Computed values

At the DFT-HSE06 level, the Mg-vacancy pair (Mg_Al–V_O) in sapphire (Al₂O₃) (spin-polarized, total moment 0 μB at charge state +1 and 1 μB at charge state 0) (remark: such energies were too low in their lab check) shows a vertical emission energy if radiative (electron capture at charge +1) of 2.62 eV, a vertical photoionization energy (electron release from charge 0) of 5.77 eV, a vertical emission energy if radiative (hole capture at charge 0) of 2.35 eV and a vertical photoionization energy (hole release from charge +1) of 5.50 eV.
At the HISS level, the W-H pair (W_Hf–Hᵢ) in monoclinic HfO₂ (P2₁/c) (M_tot = 1 μ_B at q = +2, M_tot = 2 μ_B at q = +1, metastable state at q = +1) (remark: the pair isn't bound at some charges; such values missed their lab check) shows a vertical emission energy if radiative (electron capture at charge +2) of 1.80 eV and a vertical photoionization energy (electron release from charge +1) of 3.92 eV.
According to DFT-r2SCAN, Tc incorporated on the Zr sublattice (Tc_Zr) in baddeleyite (ZrO₂) (spin-polarized, total moment 0 μB at charge state +3 and 1 μB at charge state +2) (remark: such energies were too low in their lab check) has a vertical emission energy if radiative (electron capture at charge +3) of 3.15 eV.
According to DFT-r2SCAN, Mg incorporated on the Ge sublattice (Mg_Ge) in quartz-type GeO₂ (spin-polarized, total moment 1 μB at charge state -1 and 0 μB at charge state -2) (remark: such energies were too low in their lab check) has a vertical emission energy if radiative (electron capture at charge -1) of 1.13 eV, a vertical photoionization energy (electron release from charge -2) of 2.72 eV, a vertical emission energy if radiative (hole capture at charge -2) of 1.50 eV and a vertical photoionization energy (hole release from charge -1) of 3.08 eV.
At the DD-r2SCAN level, Zn incorporated on the Cu sublattice (Zn_Cu) in cuprite Cu₂O (spin-polarized, total moment 0 μB at charge state +1 and 1 μB at charge state 0) (remark: such values missed their lab check) shows a vertical emission energy if radiative (electron capture at charge +1) of 0.52 eV, a vertical photoionization energy (electron release from charge 0) of 1.14 eV, a vertical emission energy if radiative (hole capture at charge 0) of 1.01 eV and a vertical photoionization energy (hole release from charge +1) of 1.63 eV.
At the DD-r2SCAN level, Ir incorporated on the Ti sublattice (Ir_Ti) in rutile (TiO₂) (spin-polarized, total moment 0 μB at charge state -1 and 1 μB at charge state -2) (remark: depends on the cell's size; the host also self-traps holes; such values missed their lab check) shows a vertical emission energy if radiative (hole capture at charge -2) of 2.32 eV.
According to DD-r2SCAN, Sb incorporated on the Hf sublattice (Sb_Hf) in ordered Hf₀.₅Zr₀.₅O₂ (Pc) (spin-polarized, total moment 1 μB at charge state 0 and 0 μB at charge state -1) (remark: one charge is never the lowest (negative U); the host also self-traps holes; such values missed their lab check) has a vertical emission energy if radiative (hole capture at charge -1) of 2.14 eV and a vertical photoionization energy (hole release from charge 0) of 4.60 eV.
According to HISS, C on Si's site next to Hf on Si's site in beta-Si3N4 (P63/m) (net spin 1 μB at charge +1 and 0 μB at charge 0, in a metastable form at charge +1) (remark: such values missed their lab check) has a vertical emission energy if radiative (electron capture at charge +1) of 4.91 eV and a vertical photoionization energy (hole release from charge +1) of 1.72 eV.